First-principles data

Crystal & System & Functional & r2SCAN Boltzmann-transport lattice thermal conductivity κ$_{lat}$ at room temperature, averaged over x, y and z, with the mass of one element artificially changed [W/(m·K)] & Phonon thermal conductivity κ$_{ph}$ in the highest-κ direction at room temperature, from the Boltzmann equation with r2SCAN and a modified mass for one element [W/(m·K)] & r2SCAN BTE phonon thermal conductivity κ$_{ph}$ in the direction of poorest heat conduction at room temperature, with one element assigned a different mass [W/(m·K)] & Lattice thermal conductivity anisotropy κ$_{max}$/κ$_{min}$ at room temperature with one element's mass changed (BTE, r2SCAN) & r2SCAN BTE isotope-pure κ$_{ph}$ at room temperature, averaged over directions, with one element assigned a different mass [W/(m·K)] & Average phonon linewidth-to-frequency ratio at room temperature from the r2SCAN Boltzmann transport equation with the mass of one element modified [%] \\
\hline
kesterite-type Cu$_2$ZnSiTe$_4$ & temperature: 300, mass of: Cu, mass: 107.9 & Boltzmann equation in r2SCAN+rVV10, with Cu's mass set to 107.9 & 5.76 & 5.78 & 5.74 & 1.01 & 5.84 & 1.41 \\